| Crystal | System | Functional | Remark | Result |
|---|---|---|---|---|
| Ga vacancy near the interface of Al2O3 on GaN(0001) | 3.4 Å into the GaN from interface 1 (Ga-face (0001) GaN against Al<sub>2</sub>O<sub>3</sub>), site bonded to 4 N | HISS | one site in one model; shallow levels aren't counted; the defect moves or rebonds away from this site; includes a wider rearrangement of the stack | stable charge with the Fermi level at the VBM of GaN 4 e; stable charge with the Fermi level at the CBM of GaN -3 e |
| amorphous multicomponent oxide with In, Ga and Zn cations in a mole ratio of 3:1:1 | O atom (neighbours Zn at 1.96 Å (which has 4 O), Zn at 2.01 Å (4 O), Zn at 2.03 Å (4 O), Zn at 2.05 Å (4 O)), sample 4, generated by quenching, no defect introduced, smeared by 1 eV, energy axis anchored to the peak position measured for ZnO | r2SCAN with a full core hole | such values missed their lab check; a learned potential made the glass | onset of the O K-edge absorption (where the cross-section reaches 0.25 Mb) 532.35 eV; centroid of the O K-edge absorption (over 528 to 548 eV) 538.33 eV; peak energy of the O K-edge absorption (1st of 2 peaks) 534.6 eV; peak energy of the O K-edge absorption (2nd of 2 peaks) 545.1 eV |